When neutral titanium on the tellurium site (TiTe) in Ti4BTe2 (I4/m, No. 87) (28-atom simulation cell) is calculated with HSE06, the average DOS within approximately ±0.4 eV of the Fermi level is 0.593 states/eV per atom.

When a neutral Pd-on-Sc antisite (site 1 of 3) in Sc5PdNi4 (P4/mmm) (40-atom cell) is calculated with r2SCAN+rVV10, the average DOS within approximately ±0.4 eV of the Fermi level is 0.637 states/eV per atom.

We ran PBEsol on molybdenum on the hafnium site (MoHf) (site 3 of 5) in ZrHf5C3N3 (P3m1, No. 156) (substitution level 1/15) and found that its average DOS within approximately ±0.4 eV of the Fermi level is 0.242 states/eV per atom.

When L10 AuCu (P4/mmm) is calculated with LDA, the average DOS within approximately ±0.4 eV of the Fermi level is 0.302 states/eV per atom.

We ran rev-vdW-DF2 on Al3Pt2SrBa (Cm, No. 8) and found that its average DOS within approximately ±0.4 eV of the Fermi level is 0.508 states/eV per atom.

We ran HISS on a neutral Au-on-Sc antisite (8-fold site) in Sc3Pt2Au (P4/mmm) (24-atom cell) and found that its average DOS within approximately ±0.4 eV of the Fermi level is 0.384 states/eV per atom.

We ran PBEsol on W substituting for Nb (next to 2 Cu and 12 Nb) in Nb3Cu2 (I4/mmm) (1 in 15) and found that its average DOS within approximately ±0.4 eV of the Fermi level is 0.590 states/eV per atom.

When bismuth on the molybdenum site (Bi(Mo)) (site 1 of 2) in SnVMo2S8 (P3m1, No. 156) (substitution level 1/6) is calculated with r²SCAN, the average DOS within approximately ±0.4 eV of the Fermi level is 0.206 states/eV per atom, the spin polarization near the Fermi level is 9.90 % and the highest spin moment of any atom is 1.134 μ_B.

When Au substituting for Mg (4-fold site) in Mg5ZnGa2 (P63/mmc) (1 in 30) is calculated with r2SCAN+SOC, the average DOS within approximately ±0.4 eV of the Fermi level is 0.260 states/eV per atom.

When Y substituting for Dy in DyNi4Cd (F-43m) (1 in 4) is calculated with PBEsol (remark: not the ground state), the average DOS within approximately ±0.4 eV of the Fermi level is 1.466 states/eV per atom, the spin polarization near the Fermi level is -50.45 %, the total spin magnetic moment of the cell is 15.98 μ_B and the highest spin moment of any atom is 4.842 μ_B.

We ran PBEsol on tungsten on the tantalum site (WTa) (site 3 of 3) in Ta5CN4 (P-6m2, No. 187) (dopant: W, 20%) and found that its average DOS within approximately ±0.4 eV of the Fermi level is 0.232 states/eV per atom.

We ran r2SCAN+rVV10 on molybdenum on the vanadium site (Mo(V)) in Rh5VSc2B2 (P4/mbm, No. 127) (substitution level 1/4) and found that its average DOS within approximately ±0.4 eV of the Fermi level is 0.417 states/eV per atom, its spin polarization near the Fermi level is 28.13 %, its total spin magnetic moment of the cell is 5.768 μ_B and its highest spin moment of any atom is 1.646 μ_B.

When the neutral carbon interstitial (C(i)) in Ir6CrTi (P-6m2, No. 187) (24-atom simulation cell) is calculated with r2SCAN+rVV10 (remark: doubtful: a missing or small moment may come from starting with too little spin, or none), the average DOS within approximately ±0.4 eV of the Fermi level is 0.579 states/eV per atom.

We ran LDA on neutral arsenic on the rhodium site (AsRh) (12-fold site) in Rh6SrGeAs3 (P-6m2, No. 187) (33-atom simulation cell) and found that its average DOS within approximately ±0.4 eV of the Fermi level is 0.479 states/eV per atom.

When Mo3VS4Se4 (Imm2) is calculated with r2SCAN+rVV10, the average DOS within approximately ±0.4 eV of the Fermi level is 0.292 states/eV per atom.

When BiTi3 (C2, No. 5) is calculated with HSE06, the average DOS within approximately ±0.4 eV of the Fermi level is 0.614 states/eV per atom.